DFT results

When ZrRhIrCu [Pmmm] is calculated with DFT-r2SCAN, the electric field gradient Vzz at Zr is 2.55 ×10²¹ V/m², the zirconium electric field gradient (EFG) asymmetry parameter is 0.49, the Zr quadrupolar coupling constant CQ (absolute value) is 10.9 MHz, the highest nuclear quadrupole resonance frequency of zirconium is 3.12 MHz, the electric field gradient Vzz at Rh is -7.39 ×10²¹ V/m² and the rhodium electric field gradient (EFG) asymmetry parameter is 0.30.
We ran DFT-r2SCAN on LaScZn10 [Pmmm] and found that its plasma energy ħω_p is 4.03 eV, its √⟨v_F²⟩ is 5.59 ×10⁵ m/s, its product of resistivity and mean free path is 18.1 ×10⁻¹⁶ Ω m², its minimum unscreened plasma frequency is 3.57 eV, its max. plasma freq. is 4.75 eV and its best-axis ρλ is 14.0 ×10⁻¹⁶ Ω m².